Q: What does ωB97M-V//ωB97X-D3(BJ) give for gaseous PCl4 (name: phosphorus tetrachloride)?
A: The Cl 3p character of the added electron's orbital in the geometry-optimised anion is 68 %, the P 3s character of the added electron's orbital in the geometry-optimised anion is 17 %, the P 3p character of the added electron's orbital in the geometry-optimised anion is 14 % and the root-mean-square orbital radius r_rms of the excess electron (relaxed anion) is 2.3 Å.

Q: What does ωB97M-V//ωB97X-D3(BJ) give for gaseous GeCl4(NHMe2) (name: tetrachloro(dimethylamine)germanium)?
A: The Cl 3p character of the added electron's orbital in the geometry-optimised anion is 47 %, the Ge 4s character of the added electron's orbital in the geometry-optimised anion is 33 %, the Ge 4p character of the added electron's orbital in the geometry-optimised anion is 9 %, the N 2p character of the added electron's orbital in the geometry-optimised anion is 6 % and the root-mean-square orbital radius r_rms of the excess electron (relaxed anion) is 2.3 Å.

Task: estimate the ωB97M-V//ωB97X-D3(BJ) result for gaseous SiCl3(OCH2CF3) (name: trichloro(2,2,2-trifluoroethoxy)silane).
Answer: Cl 3p character of the added electron's orbital in the geometry-optimised anion 38 %, Si 3s character of the added electron's orbital in the geometry-optimised anion 29 %, Si 3p character of the added electron's orbital in the geometry-optimised anion 24 %, fraction of the relaxed anion's excess-electron orbital outside the occupied free-atom shells 5 % and root-mean-square orbital radius r_rms of the excess electron (relaxed anion) 2.1 Å

Q: What does ωB97M-V//ωB97X-D3(BJ) give for gaseous SnCl4 (name: tin tetrachloride)?
A: The Cl 3p character of the added electron's orbital in the geometry-optimised anion is 49 %, the Sn 5s character of the added electron's orbital in the geometry-optimised anion is 35 %, the Sn 5p character of the added electron's orbital in the geometry-optimised anion is 11 % and the root-mean-square orbital radius r_rms of the excess electron (relaxed anion) is 2.3 Å.